- HfZrTi2O8 (space group P2): PBEsol ZrTiO$_{4}$–HfTiO$_{4}$ mixing energy (P2/c endmembers as reference) 0.164 meV atom⁻¹